compound; case; theory; remark; Zn 1s binding energy shift without final-state effects, relative to the Zn average in the defect-free film [eV]; Zn 1s binding energy shift in the initial-state approximation, relative to the same atom without the defect [eV]
low-density amorphous structure of InGaZnO4 at 5.24 grams per cubic centimetre; "Zn atom (neighbours O at 1.91, 1.93 and 2.08 Å; H at 1.61 Å; nearest metal Zn at 2.83 Å; 1.61 Å from the defect) at interstitial H (charge -1; as H on metal; nearest metals Zn at 1.6 Å, Zn at 1.7 Å, Ga at 3.0 Å, In at 3.1 Å and Zn at 3.1 Å)"; r²SCAN; "not checked against measurements; a learned potential made the glass; usually not the lowest form at this charge; includes a lasting rearrangement of the glass; without the cell's charged background, about 0.2 eV higher per unit of positive charge; with the core hole its sign may differ"; -0.08; -0.01